DFT results

## Ag₃AsO₄ (R3c), substitutional S impurity at the O site (S(O)) (1-fold site), site fraction 1/16
r2SCAN meta-GGA results
energy of substitution: 1.1 eV

## SnSc₃O (Pm-3m), substitutional C impurity at the O site (C(O)), site fraction 1/8
SevenNet-0 (machine-learned potential) results
energy of substitution: 4.4 eV

## δ-MoN (P63mc), Al substituting for Mo (site 1 of 2), 1 in 16
HSE06 hybrid DFT results
remark: doubtful: a reported test of magnetic order or of stability may not show what is said of it
energy of substitution: 0.2 eV

## ordered Sn₀.₂₅Ge₀.₇₅ (I-42d), substitutional Sb impurity at the Sn site (Sb(Sn)), site fraction 1/8
MS-B86bl results
remark: doubtful: it includes the strain energy of another functional's geometry
energy of substitution: 0.5 eV

## Y₄Mg₅Sr (P4/mmm), substitutional Lu impurity at the Y site (Lu(Y)) (next to 8 Mg and 6 Y), site fraction 1/16
DFT (PBEsol) results
energy of substitution: 0.2 eV

## AgPt₂Sc (I4/mmm), substitutional Li impurity at the Ag site (Li(Ag)), site fraction 1/8
SG4 results
energy of substitution: -0.5 eV

## B2 AlCo, substitutional Ni impurity at the Co site (Ni(Co)), site fraction 1/16
PET-OMat-S (machine-learned potential) results
energy of substitution: 0.0 eV

## antiperovskite CuCo₃N, substitutional B impurity at the N site (B(N)), site fraction 1/8
r2SCAN meta-GGA results
energy of substitution: 1.0 eV

## Ti5Ge3 (P63/mcm), V substituting for Ge, 1 in 12
r2SCAN meta-GGA results
energy of substitution: 2.6 eV

## TaMo₂VS₈ (Pmm2), substitutional Bi impurity at the Mo site (Bi(Mo)) (site 2 of 2), site fraction 1/4
DFT-LDA results
remark: doubtful: it includes the strain energy of another functional's geometry
energy of substitution: 5.6 eV

## Zn₅FeSc₆ (C2/m), substitutional Lu impurity at the Sc site (Lu(Sc)) (next to 1 Fe, 6 Sc and 7 Zn), site fraction 1/12
PET-OMAD-S (machine-learned potential) results
energy of substitution: 0.2 eV

## Au₄Ti (C2/m), substitutional Cr impurity at the Ti site (Cr(Ti)), site fraction 1/6
BEEF-vdW results
remark: doubtful: it includes the strain energy of another functional's geometry
energy of substitution: 1.1 eV